monoclinic ZrO2 in P21/c, N on O's site next to N on O's site, charge -1, spin 1/2, on the O site with 4 Zr at a mean 2.21 Å and the O site with 4 Zr at a mean 2.21 Å, about Ci symmetry, nucleus: Zr with 5 O at 2.07 to 2.30 Å and 2 N at 2.12 to 2.26 Å, 2.12 Å from the atom with the most spin, mean of 2 alike | HSE06 hybrid DFT (remark: this charge is never the stable one; the isotropic part is numerically unsure by about 3 MHz; the isotropic part lacks core polarization) | ⁹¹Zr principal hyperfine coupling constant of smallest magnitude: 5.13 MHz | ⁹¹Zr principal hyperfine coupling constant of intermediate magnitude: 14.1 MHz | zirconium-91 principal hyperfine coupling (largest in magnitude): 14.5 MHz
HfZrO4 in Pc, Ta on Hf's site, polar orthorhombic phase, Hf and Zr in alternate (001) planes, charge 0, spin 1/2, about C1 symmetry, nucleus: Zr with 7 O at 2.04 to 2.26 Å, 3.92 Å from the atom with the most spin | HSE06 hybrid DFT (remark: hardly checked against measurements for such a metal; the isotropic part is numerically unsure by about 3 MHz; the isotropic part lacks core polarization) | ⁹¹Zr principal hyperfine coupling constant of smallest magnitude: -3.13 MHz | ⁹¹Zr principal hyperfine coupling constant of intermediate magnitude: -3.25 MHz | zirconium-91 principal hyperfine coupling (largest in magnitude): -5.41 MHz